Calculated properties

r²SCAN gives YBiSb4O8BrCl (I4mm) a D_calc of 6.543 g/cm³, an average nearest-neighbor distance of 2.342 Å, a cell length a of 5.390 Å, a c-axis lattice parameter of 17.96 Å, a mean bond length at the Bi site for 8-fold coordination of 2.428 Å and a mean bond length at the Y site for 8-fold coordination of 2.369 Å.

PBEsol+DMFT gives Mn substituting for Cu in Cu2CdGeS3Te (Cm) (1 in 8) a largest local d moment surviving at long times in the paramagnet of 4.740 μ_B and a maximum instantaneous local moment of a d shell of 4.769 μ_B.